Calculated properties

| crystal | case | theory | remark | result |
|---|---|---|---|---|
| low-density a-InGaZnO₄ (ρ = 5.53 g/cm³) | O atom (neighbours Zn at 1.93 Å (which has 4 O), In at 2.05 Å (4 O), In at 2.21 Å (5 O), In at 2.59 Å (5 O); 3.42 Å from the defect) at an O vacancy holding one H (charge +1; as H on metal; the missing O was bonded to 2 In and 1 Ga; nearest metals In at 2.1 Å, In at 2.2 Å, Ga at 2.9 Å, Zn at 3.8 Å and Zn at 4.1 Å) | HSE06 ΔSCF on r2SCAN geometries | not checked against measurements; a learned potential made the glass; without the cell's charged background, about 0.2 eV higher per unit of positive charge | EB(O 1s) − ⟨EB(O 1s, defect-free film)⟩ -0.36 eV |
| hydroxylated monoclinic HfO₂ (-111) facet with 2.3 terminal OH and 2.3 μ-OH groups per nm² | O atom (bonded to Ru; one of 2 alike) of intact adsorbed RuO4, coverage 0.76 × 10¹⁴ cm⁻² | r2SCAN ΔSCF on r2SCAN+rVV10 geometries | not checked against measurements; less sure, as electrons probably drifted into a level that the hole pulls down | ΔEB(O 1s) relative to Ru-bonded O in RuO₄ gas -3.16 eV; electronic relaxation part of the oxygen 1s XPS shift, referenced to O attached to Ru in RuO₄ vapour -2.46 eV |
| a-Al₂O₃ on ZnO(11-20) | O atom (bonded to 3 Al at 1.79 to 2.09 Å and 1 Zn at 2.10 Å; 0.7 Å into the amorphous Al2O3 from the interface) in a stack | PBEsol ΔSCF on HSE06 geometries | atoms' shifts narrowly missed their lab check; one small model of the interface; includes this model's interface dipole | O 1s CLS vs. mean BE inside ZnO 0.78 eV; O 1s XPS shift (initial-state part, referenced to the average peak position inside the ZnO) -0.08 eV; final-state screening component of the O 1s XPS shift from the mean line in the bulk-like region of the ZnO 0.86 eV |
| SiO2 on Si(001) (model 4) | O atom (bonded to 2 Si at 1.57 to 1.74 Å with an angle of 154°; 3.5 Å from the defect's centre; 4.7 Å into the amorphous SiO2 from the interface) at an O dangling bond (backed by one Si) (charge -1; 3.1 Å into the amorphous SiO2 from the interface) in a stack | HSE06 ΔSCF | atoms' shifts narrowly missed their lab check; one small model of the interface | O 1s core-level shift relative to the same atom in the defect-free structure -2.32 eV |
| amorphous SiO2 with 4.1 OH per nm² | O atom (in a molecule with no bond to the surface; bonded to C and Si; accepting an H bond from O) of intact adsorbed SiMe3(OEt), coverage 0.69 per nm² | PBEsol ΔSCF on r2SCAN+rVV10 geometries | not checked against measurements; one small patch, and a learned potential made the glass; the surface is metastable, as it has a lower form | core-level O 1s binding-energy shift (relative to O bonded to C and Si in gaseous SiMe3(OEt)) 0.20 eV |
| clean Si-Co-Si trilayer-terminated CoSi₂(111) | O atom (bonded to C; O-C 1.14 Å) of intact adsorbed CoCp(CO)2, coverage 0.91 × 10¹⁴ cm⁻² | RPBE ΔSCF on r2SCAN+rVV10 geometries | not checked against measurements; partly dissociated, with a bond stretched by over 18% | core-level O 1s binding-energy shift (relative to O bonded to C in gaseous CoCp(CO)2, after adding the adsorbate-free surface's work function) -0.92 eV |
| monoclinic gallium oxide | V_{O}–S_{O} center, charge +2, on the O site with 4 Ga at 1.87 to 2.07 Å and the O site with 3 Ga at 1.84 to 1.94 Å, atom: O with 4 Ga at 1.88 to 2.06 Å, 4.6 Å from the defect | r2SCAN ΔSCF | such values missed their lab check | O 1s core-level shift relative to the same site in the perfect crystal 1.13 eV; ΔEB(O 1s) relative to the perfect-crystal O site average 0.90 eV; initial-state contribution to the O 1s core-level shift relative to the same site in the perfect crystal 1.28 eV; final-state term of the O 1s CLS (referenced to the equivalent site in the defect-free bulk) -0.15 eV |
| amorphous In-Ga-Zn oxide (In:Ga:Zn = 4:2:3) | random atom, defect-free | r2SCAN ΔSCF | not checked against measurements; a learned potential made the glass | ΔEB(O 1s) relative to the O average in the defect-free film (mean of 48 sites) -0.06 eV; O 1s core-level shift (CLS) from the mean O 1s BE of the defect-free film, minimum across 48 sites -0.73 eV; Eb(O 1s, highest of 48 sites) − Eb(O 1s, defect-free film mean) 0.66 eV; O 1s ΔBE spread (1σ over 48 sites) 0.35 eV; ΔBE(O 1s) vs. the defect-free film's O mean, avg. of the 4 sites bonded to 2 In + 1 Ga 0.01 eV; mean O 1s binding energy of the 3 sites bound to 2 In, 1 Ga and 1 Zn minus that of all O atoms in the defect-free film -0.24 eV |